{"formula": "NbMoN2(11-20) surface", "sg": "P-6m2", "case": "8.7 Å thick layer", "xc": "PBE", "vacuum work function [eV]": 4.2}